Within optB86b-vdW on r2SCAN geometries, La solute in TiB$_2$ (titanium diboride) (space group P6/mmm, #191) (rich limits set by the pure elements or spontaneous vacancies, ignoring other compounds) (remark: the same calculation in r2SCAN missed its lab check; may not be converged with the cell's size; this route is in doubt) is found to have an equilibrium activation energy of diffusion by Ti vacancies, from its most stable site (Ti-rich) of 10.65 eV and an equilibrium activation energy of diffusion by Ti vacancies, from its most stable site (B-rich) of 7.36 eV.